DFT results

When a two-dimensional (2D) nanosheet of monoclinic vanadium selenide (V2Se3) (C2/m) (1 layer) is calculated with rVV10 (remark: doubtful: the average over energy may be far from the value at the Fermi level itself, and can even change the other way), the N(E) within ~0.2 eV of EF is 0.509 states/eV per atom. When a (110) slab of tetragonal GaGe2Sb (I-42d) (6.3 Å film) is calculated with HSE06 (remark: doubtful), the N(E) within ~0.2 eV of EF is 0.170 states/eV per atom. We ran optPBE-vdW on a (110) slab of tetragonal zirconium tungsten molybdenum nitride (ZrW2MoN2) (P4mm) (6.4 Å film) and found that its N(E) within ~0.2 eV of EF is 0.704 states/eV per atom. We ran HSE06 on a (100)-oriented film of Fe-Pt-Ni compound Fe2Pt2Ni5 (about 12 Å thick (on the ordered crystal's own axes), with Pd for the outermost Ni) and found that its N(E) within ~0.2 eV of EF is 0.343 states/eV per atom, its degree of spin polarisation around EF is -16.89 % and its maximum local spin moment is 3.367 μ_B.